First-principles data

vdW-DF gives Sc<sub>3</sub>SbSTe<sub>5</sub> (R3m) (remark: doubtful: it includes the strain energy of another functional's geometry) an E<sub>form</sub> of -1.06 eV per atom.
hybrid DFT (HSE06) gives HfTi<sub>2</sub>B<sub>4</sub> (Immm) an E<sub>form</sub> of -0.99 eV per atom.
r2SCAN+rVV10 predicts that Si<sub>2</sub>Te<sub>3</sub> (silicon sesquitelluride) (P-31m) has an E<sub>form</sub> of 0.01 eV per atom. Experiment gives Si2Te3 (P-31c) a formation enthalpy of -18.6 kcal/mol (298 K).
vdW-DF-cx gives TaAlGe (Cmcm) (remark: doubtful: it includes the strain energy of another functional's geometry) an E<sub>form</sub> of -0.19 eV per atom.
SevenNet-l3i5 (machine-learned potential) predicts that Pb<sub>3</sub>In<sub>4</sub>O<sub>9</sub> (R32) has an E<sub>form</sub> of -1.29 eV per atom.
DFT (PBEsol) predicts that IrCu<sub>8</sub> (I4/mmm) has an E<sub>form</sub> of 0.05 eV per atom.
PET-OMAD-S (machine-learned potential) gives SrLaCu<sub>2</sub>In<sub>12</sub> (I4/mmm) an E<sub>form</sub> of -0.16 eV per atom.
DFT (PBEsol) predicts that In<sub>2</sub>Al<sub>4</sub>P<sub>3</sub>Sb<sub>3</sub> (P3m1) has an E<sub>form</sub> of -0.20 eV per atom.
DFT (r2SCAN) predicts that Mn<sub>3</sub>Co<sub>4</sub>Ga (P4/mmm) has an E<sub>form</sub> of -0.18 eV per atom.
DFT (PBEsol) predicts that MnFeSi<sub>2</sub> (Fm-3m) has an E<sub>form</sub> of -0.56 eV per atom.
hybrid DFT (HSE06) predicts that LaFe<sub>2</sub>CoC (P4/mmm) (remark: doubtful: the cell isn't fully relaxed) has an E<sub>form</sub> of 0.25 eV per atom.
PET-MAD-S 1.6 (machine-learned potential) predicts that TiRh<sub>4</sub>Zn<sub>2</sub>Ge (P4/mmm) has an E<sub>form</sub> of -0.71 eV per atom.
DFT (r2SCAN) gives KAuSe (Cmcm) an E<sub>form</sub> of -0.85 eV per atom.
DFT (PBEsol) predicts that Ta<sub>2</sub>NbW<sub>2</sub>V<sub>4</sub> (C2/m) has an E<sub>form</sub> of 0.00 eV per atom.
MACE-MPA-0 (machine-learned potential) gives YTeS (Cm) an E<sub>form</sub> of -1.38 eV per atom.
DFT (LDA) predicts that TaMnPd<sub>6</sub> (P4/mmm) (remark: doubtful: it includes the strain energy of another functional's geometry) has an E<sub>form</sub> of -0.35 eV per atom.
SevenNet-0 (machine-learned potential) gives RuCoNi (P3m1) an E<sub>form</sub> of 0.14 eV per atom.
r2SCAN+SOC predicts that La<sub>3</sub>RhS<sub>2</sub> (I4/mmm) has an E<sub>form</sub> of -1.85 eV per atom.
DFT (r2SCAN) predicts that CrCo2NiN (P4/mmm) (remark: doubtful) has an E<sub>form</sub> of -0.03 eV per atom.
MS-PBEl predicts that Ta<sub>2</sub>VMo<sub>5</sub> (I4/mmm) has an E<sub>form</sub> of -0.15 eV per atom.
r2SCAN+D3(BJ) gives Sn<sub>3</sub>S<sub>2</sub>Te<sub>4</sub> (P3m1) an E<sub>form</sub> of -0.21 eV per atom.
r2SCAN+rVV10 gives Pt<sub>3</sub>SiGe<sub>4</sub> (Pm) an E<sub>form</sub> of -0.25 eV per atom.
vdW-DF predicts that Zr<sub>4</sub>C<sub>2</sub>SbS (P-6m2) has an E<sub>form</sub> of -1.17 eV per atom.
hybrid DFT (HSE06) predicts that Hf<sub>2</sub>CoAl<sub>3</sub> (P6<sub>3</sub>/mmc) (remark: doubtful) has an E<sub>form</sub> of -0.53 eV per atom.